Computed values

Task: estimate the r2SCAN meta-GGA result for Zr4Ru2In5 [P2/m].
Answer: interband part of Im ε(ω) at a photon energy of 3 eV 16 and interband part of Im ε(ω) at a photon energy of 5 eV 11

Task: estimate the r2SCAN meta-GGA result for Sn3 V12 W1 [Pmmm, No. 47].
Answer: free-carrier plasma frequency 1.87 eV, rms electron group velocity at EF 1.36 ×10⁵ m/s, product of resistivity and mean free path 20.8 ×10⁻¹⁶ Ω m², min. plasma freq. 1.75 eV, largest principal plasma frequency 1.98 eV and product of resistivity and electron mean free path along the most favourable axis 18.9 ×10⁻¹⁶ Ω m²

Task: estimate the HSE06 hybrid DFT result for Ba3 Rb2 S6 U1 [C2/m, No. 12].
Answer: calculated energy gap 2.82 eV

Task: estimate the r2SCAN meta-GGA result for Cu2 Ni3 Pd4 [C2/m, No. 12].
Answer: Ni–Cu nearest-neighbor distance 2.52 angstrom, Ni–Pd nearest-neighbor distance 2.55 angstrom and Pd–Cu nearest-neighbor distance 2.57 angstrom

Q: What does r²SCAN+rVV10 give for NaLiB2N2H10 [P-1]?
A: The mean Na Bader volume is 9.2 Å³, the mean Li Bader volume is 3.2 Å³, the mean B Bader volume is 2.9 Å³, the mean N Bader volume is 16.2 Å³ and the mean H Bader volume is 8.2 Å³.

Task: estimate the r²SCAN+U result for CsMo(SO4)2 [P-3].
Answer: mean Mo spin moment together with the spin it induces in its surroundings 3 Bohr magnetons

Task: estimate the r²SCAN+rVV10 result for Ag1 Se3 Te2 [I4/mmm, No. 139] (remark: elastically unstable).
Answer: elastic tensor component C11 83.2 GPa, elastic tensor component C12 68.8 GPa, elastic tensor component C13 8.0 GPa, elastic tensor component C33 66.1 GPa, elastic tensor component C44 -2.5 GPa and elastic tensor component C66 49.4 GPa

Task: estimate the r²SCAN+rVV10 result for TlPuGeS3 [P21/m].
Answer: volume 26.1 Å³ per atom

Task: estimate the r2SCAN meta-GGA result for cesium calcium phosphate [P2₁/m, No. 11].
Answer: density of states effective mass for electrons 0.51 m0, effective conduction band density of states (300 K) 9.1e+18 per cm³, energy of the next conduction band above the lowest one 0.74 eV, mh* 13 m0, hole DOS mass mdh 13 m0 and Nv at 300 K 1.1e+21 per cm³

Task: estimate the r2SCAN meta-GGA result for Na3 O6 Pu1 [P2₁/c, No. 14].
Answer: magnetic moment per atom 0.00 Bohr magnetons per atom

Task: estimate the r²SCAN+rVV10 result for Be1 Hg1 Te2 [Pmc2₁, No. 26].
Answer: G-modulus 23.2 GPa, Young's modulus 60.5 GPa, Poisson's coefficient ν 0.30, density ρ 6.92 g/cc, bulk modulus 50.5 GPa and universal elastic anisotropy (AU) 0.29

Q: What does r2SCAN meta-GGA give for Bi1 C1 Sb1 Sc4 [Cmcm, No. 63]?
A: The magnetic moment per atom is 0.17 Bohr magnetons per atom.

Task: estimate the r2SCAN meta-GGA result for P2 Pd7 Sn2 Sr1 [C2/m, No. 12].
Answer: ρλ figure of merit along the worst transport axis 37.4 ×10⁻¹⁶ Ω m²

Task: estimate the r2SCAN meta-GGA result for Ca2 Ge3 Mg6 [P6̄2m, No. 189].
Answer: free-carrier plasma frequency 2.55 eV, rms electron group velocity at EF 4.61 ×10⁵ m/s, product of resistivity and mean free path 36.8 ×10⁻¹⁶ Ω m², min. plasma freq. 1.92 eV, largest principal plasma frequency 3.50 eV and product of resistivity and electron mean free path along the most favourable axis 20.9 ×10⁻¹⁶ Ω m²

Q: What does r²SCAN+rVV10 give for C13H11NO5 [P-1]?
A: The n(C 2p) per atom summed over filled states is 2.6, the barycentre of the filled part of the C 2p band referenced to the valence band edge Ev is -5.33 eV, the n(H 1s) per atom summed over filled states is 0.6, the barycentre of the filled part of the H 1s band referenced to the valence band edge Ev is -6.49 eV, the n(O 2p) per atom summed over filled states is 4.7 and the barycentre of the filled part of the O 2p band referenced to the valence band edge Ev is -3.93 eV.

Q: What does r²SCAN+U give for La2 Ni1 O6 Sc1 [P2₁/c, No. 14]?
A: The volume is 12.4 Å³ per atom.

Task: estimate the r²SCAN+U+rVV10 shifted to the HSE06 gap result for F6 In1 Sn1 V1 [P1, No. 1].
Answer: static index of refraction (electronic only) 1.80, ion-clamped dielectric constant 3.26, 589 nm refractive index 1.85, long-wavelength refractive-index anisotropy 0.073, Δn at 589 nm 0.082 and Abbe value 21

Q: What does r2SCAN meta-GGA give for Ga1 Rh5 Y2 Zn2 [P4/mbm, No. 127]?
A: The interband part of Im ε(ω) at a photon energy of 3 eV is 11 and the interband part of Im ε(ω) at a photon energy of 5 eV is 9.1.

Task: estimate the r2SCAN meta-GGA result for pentavanadium octasulfide [P1̄, No. 2].
Answer: K0 64 GPa

Q: What does HSE06 hybrid DFT give for Te2SO7 [Pmn21]?
A: The calculated energy gap is 4.96 eV.

Q: What does r2SCAN meta-GGA give for Ge1 Ir1 S1 [P2₁/c, No. 14]?
A: The absolute value of eQV_zz/h at the sulfur nucleus is 2.75 MHz and the highest nuclear quadrupole resonance frequency of sulfur is 1.51 MHz.

Q: What does HSE06 hybrid DFT give for Cs2 O7 Rb2 V2 [C2/m, No. 12]?
A: The calculated Eg (direct) is 5.24 eV and the calculated band gap with SOC is 5.13 eV.

Task: estimate the r²SCAN+rVV10 result for Bi6 Pd1 Pt1 [R3̄, No. 148].
Answer: absorption cross section per unit volume of a small sphere in water from 400 to 700 nm 12 μm²/μm³ and absorption cross section per unit volume of a small sphere in water from 700 to 1350 nm 2.4 μm²/μm³

Q: What does r2SCAN meta-GGA give for Ca1 O14 P4 Sn3 [P2₁/c, No. 14]?
A: The energy spacing of the two uppermost valence bands is 0.00 eV.